Simulation summary

With DFT-PBEsol, we obtain for polar orthorhombic (Pca21) HfO2 with La on 6.25% of the cation sites and Nb on 6.25% of the cation sites ((001) film at +2% biaxial strain, one quasi-random Hf28La2Nb2O64 cell) (remark: not checked against measurements) a mean static permittivity (at fixed strain) of 28.2, a static permittivity normal to the film (at fixed strain) of 28.0, a mean optical permittivity of 5.24, a static permittivity along the long axis a (at fixed strain) of 23.1, a static permittivity along b (at fixed strain) of 33.6 and a static permittivity along the polar axis c (at fixed strain) of 28.0. With ωB97M-V//ωB97X-D3(BJ), we obtain for cleavage of free InH₂(NH₃)⁺ into InH₂ and NH₃ with the charge remaining on InH₂ (remark: not checked against measurements) a dissociation energy at 0 K of 1.65 eV. Calculations on Au5 Ba1 [P6/mmm, #191] (r2SCAN structure) with LAK + Boltzmann transport with a constant mean free path (remark: the same calculation in r2SCAN missed its lab check; so anisotropic that a polycrystal's value can lie far from the mean) yield an apparent carrier density from the size of the mean Hall coefficient at 295 K of 3.17 ×10²² cm⁻³ and a Hall mobility at 295 K per nm of mean free path of 1.42 cm²/(V s). With optB88-vdW//rev-vdW-DF2, we obtain for the reaction SiF* → F* + Si* on Si/Ti-terminated Ti5Si3(0001) (remark: the same calculation in rev-vdW-DF2 missed its lab check; the program warned about an electronic state) an activation barrier from the adsorbed reactant of 0.13 eV.